DFT results

formula  symmetry  case  method  remark  result
defect complex V_O + 2 H near the heterointerface of an amorphous ZrO2 film on amorphous Al2O3  -  0.1 Å deep in a-Al2O3, measured from interface 1  HSE06  one site in one model; the passivant doesn't stay bonded at the defect  net spin magnetic moment in charge state +3 1 Bohr magnetons; max. Hirshfeld spin per atom (Al, q = +3) 0.27 Bohr magnetons
CF3CHO* → CF3CO* + H* on Ir(111) already carrying 2.9 × 10¹⁴ I adatoms/cm²  -  supercell area of 1.03 nm²  RPBE//rev-vdW-DF2  any barrier to entering the layer is left out; only an estimate, as no saddle converged  apparent activation energy relative to the gas-phase reactant 0.07 eV
TiN (titanium(III) nitride)  Fm-3m, no. 225  brittle cleavage on a (100) plane containing an interstitial carbon layer, 2.79 C/nm² (1 per 4 in-plane primitive cells), charge-neutral cell, cleaved between planes 2.12 Å apart, Ti and N in the outermost layer of both faces  r²SCAN+rVV10 on r²SCAN geometries  not checked against measurements; on the face the guest exchanges with a host atom  segregation energy per C atom from the bulk to the relaxed fracture surface (negative for an embrittler) -3.86 eV; relative shift of the relaxed separation work from the pure-crystal value -48.2 %; relaxed cleavage energy (sum over both faces) 1.852 J/m²
amorphous gallium-zinc oxide (1:1 Ga:Zn)  -  O atom (neighbours Ga at 1.85 Å (which has 4 O), Zn at 1.93 Å (4 O), Zn at 2.09 Å (3 O), Zn at 2.13 Å (3 O); 3.22 Å from the defect) at an O vacancy (charge 0; the missing O was bonded to 1 Ga and 3 Zn; nearest metals Zn at 1.5 Å, Zn at 1.6 Å, Zn at 1.9 Å, Ga at 1.9 Å and Zn at 3.7 Å), convolved with a 1 eV broadening function, energies calibrated on the observed peak of ZnO  r²SCAN with half a core hole  not checked against measurements; a learned potential made the glass  X-ray absorption cross-section σ at O K-edge peak 1 of 3 0.78 Mb; peak absorption cross section at the oxygen K edge (2nd peak out of 3) 1.39 Mb; O K-edge XAS peak height (absolute cross section, 3rd of 3 peaks) 0.71 Mb